DFT results

Calculations on gaseous Ge(CH2tBu)Cl3⁺ (doublet, cation of: trichloro(neopentyl)germane) with ωB97X-D3(BJ) (remark: the ion is at best metastable) yield a Hirshfeld charge q(Ge) of 0.48 e, a Hirshfeld charge on the neopentyl ligand of 0.55 e, a Hirshfeld charge per Cl atom of -0.01 e, a Ge Hirshfeld spin population of 0.14, a Hirshfeld spin population on the neopentyl ligand of 0.65 and a Hirshfeld ρ<sub>s</sub> per Cl atom of 0.06.